Simulation summary

formula, space group, system, theory, result
cubic antiperovskite Li3HS, -, -, GGA-PBE, E_form -0.93 eV per atom
Ti-Pd-In compound Ti3Pd2In3, No. 189, -, GGA-PBE, V/N 18.5 A^3/atom
rubidium gold selenide RbAu3Se2, No. 164, -, r²SCAN+rVV10, theoretical bandgap energy 1.53 eV
Ti5WSi4, P4/mnc, no spin, r²SCAN, E_form -0.76 eV per atom
C6H4O2S2, No. 2, -, r²SCAN+D4, E_form -0.15 eV per atom
Li3Y2P3, R-3m, -, mBJ, theoretical mBJ band gap indirectness (E_dir − Eg) 0.93 eV
NaSr5Si2Bi, No. 44, -, r²SCAN, E_form -0.58 eV per atom
Rh3PdAl3, R-3, -, r²SCAN, mass per unit volume 8.70 g/cm³; crystal binding energy relative to isolated atoms 5.42 eV per atom; DOS at the Fermi level 0.216 per eV per atom
tantalum chromium boride Ta4CrB3, No. 140, -, r²SCAN, magnetic moment per atom 0.00 μB per atom
Zr-Pd-Zn compound ZrPd2Zn, No. 123, -, "a learned potential, on a structure that the potential relaxed and DFT didn't", "V_MLIP (MLIP-relaxed geometry, not DFT-relaxed) 15.82 A^3/atom; MLFF formation energy E_form of the MLFF-optimised structure without DFT re-optimisation -0.650 eV per atom; energy relative to competing phases from a machine-learning potential, on a geometry optimized with the potential but not with DFT 83 meV atom⁻¹"
delta-TaN, -, -, r²SCAN, magnetic moment per atom 0.00 μB per atom
cesium manganese vanadium oxide Cs2MnVO4, No. 82, -, r²SCAN+rVV10, maximum atomic magnetic moment μ_max 3.83 Bohr magnetons; saturation magnetic polarisation Js 0.32 T; energetic preference for ferromagnetism over the lowest-lying alternative ordering -34 meV per magnetic atom
silver vanadium oxide Ag2VO4, No. 2, -, r²SCAN+U, mass per unit volume 5.70 g/cm³; decomposition energy ΔEd (compound minus competing phases) 19 meV atom⁻¹
rubidium iron palladium fluoride RbFePdF6, No. 82, -, r²SCAN+U, theoretical bandgap energy 1.67 eV
CaNi(CN)2, No. 11, -, r²SCAN+rVV10, V/N 14.8 A^3/atom
CsMgIrF6, Imma, "gap: HSE06, wavelength: 589, thickness: 500", r²SCAN with independent particles and HSE06's gap, ε∞ (IPA) 2.47
uranium iron phosphide UFe2P2, No. 139, no spin, r²SCAN, E_form -0.65 eV per atom
Zr6CuAl, Fm-3m, -, GGA-PBEsol, magnetic moment per atom 0.00 μB per atom
Os-Ta-In compound Os2TaIn, No. 225, -, HSE, theoretical bandgap energy 0.19 eV
Ni-Os-Ir compound Ni2OsIr3, No. 123, -, r²SCAN, E_form 0.04 eV per atom
V7Be, Pm-3, -, GGA-PBE, E_form 0.02 eV per atom
GeHCl3, No. 62, -, r²SCAN+D4, lattice energy (E_latt) 46.7 kJ mol⁻¹
lead vanadium technetium oxide Pb2VTcO6, No. 127, -, r²SCAN, E_form -1.79 eV per atom
RbPd3GeAs, No. 12, -, "the learned potential PET-MAD, at its own relaxed structure and not DFT's", volume from machine-learning force field relaxation without DFT refinement 21.91 A^3/atom; formation energy ΔEf predicted by a machine-learned interatomic potential (MLIP) for its own relaxed structure -0.470 eV per atom; energy above hull after MLIP-only relaxation 67 meV atom⁻¹
Sr3PtCu2As3, P-62m, -, r²SCAN+rVV10, bulk modulus 72 GPa
cesium chromium oxide CsCr6O12, No. 87, -, r²SCAN+U, magnetic moment per atom 0.68 μB per atom
silver bismuth oxide AgBiO2, No. 166, -, r²SCAN, magnetic moment per atom 0.00 μB per atom
FeSnGe, P4/mbm, -, r²SCAN, magnetic moment per atom 0.00 μB per atom
VO(AsO4), No. 1, -, r²SCAN+U, mass per unit volume 3.79 g/cm³
Y3BiO4Cl4, No. 160, -, r²SCAN+rVV10, bulk modulus 40 GPa
ScCo6Ge6, P6/mmm, -, r²SCAN, magnetic moment per atom 0.00 μB per atom
europium platinum silicide EuPtSi2, No. 63, -, r²SCAN, magnetic moment per atom 0.00 μB per atom